Task: estimate the r²SCAN result for Y₅Gd₃Ba₄O₁₅ (#6).
Answer: calculated energy gap 0.36 eV

Q: What does r²SCAN give for Ta2Ru3 (C2/m)?
A: The calculated energy gap is 0.00 eV.

Task: estimate the r²SCAN+rVV10 result for Zn₃O₂Te (#1) (non-spin-polarized).
Answer: calculated energy gap 0.32 eV

Task: estimate the HSE result for Eu₂Cs₃F₉ (#164).
Answer: calculated energy gap 4.99 eV

Q: What does r²SCAN+rVV10 give for RuSi2O7 (P21/c)?
A: The calculated energy gap is 1.28 eV.

Task: estimate the HSE result for GdLa₅O₈ (#156).
Answer: calculated energy gap 1.16 eV

Task: estimate the r²SCAN+rVV10 result for WNa₄Se₄S (#62).
Answer: calculated energy gap 0.46 eV

Task: estimate the r²SCAN result for Cu₃GdO₃ (#167).
Answer: calculated energy gap 1.73 eV

Task: estimate the r²SCAN result for Sc₃O₅ (#1).
Answer: calculated energy gap 0.53 eV

Q: What does r²SCAN give for Pd₂CoZr (#156)?
A: The calculated energy gap is 0.00 eV.

Task: estimate the HSE result for HgP₂ (#194).
Answer: calculated energy gap 0.41 eV

Q: What does r²SCAN give for TiGaN (#59) (non-spin-polarized)?
A: The calculated energy gap is 0.00 eV.

Task: estimate the an optimally tuned hybrid with spin-orbit coupling result for AgLuCaTe₃ (#160).
Answer: calculated energy gap 1.62 eV

Q: What does HSE give for ReMgN₃ (#15)?
A: The calculated energy gap is 1.56 eV.

Task: estimate the r²SCAN+U result for VTi₂O₆ (#9).
Answer: calculated energy gap 1.13 eV

Q: What does r²SCAN give for Fe₃V₄La₃ (#129)?
A: The calculated energy gap is 0.00 eV.

Task: estimate the GGA-PBEsol result for ScCuLi₂N₂ (#115).
Answer: calculated energy gap 1.16 eV

Q: What does r²SCAN+rVV10 give for ZrScAg₃Te₅ (#12)?
A: The calculated energy gap is 0.32 eV.

Q: What does r²SCAN+U give for FeAlCr2O6 (R3)?
A: The calculated energy gap is 2.36 eV.

Q: What does HSE give for Mn₆Ba₂Li₂P₄OSe₂ (#139)?
A: The calculated energy gap is 1.26 eV.

Q: What does r²SCAN give for Co3Cd3In4 (R-3m)?
A: The calculated energy gap is 0.00 eV.

Task: estimate the r²SCAN result for Ba₃Si₂B₆O₁₆ (#2).
Answer: calculated energy gap 6.25 eV

Q: What does HSE give for Bi₂TlK₂F₁₀ (#47)?
A: The calculated energy gap is 2.61 eV.

Task: estimate the HSE result for SiI₄ (#60).
Answer: calculated energy gap 3.64 eV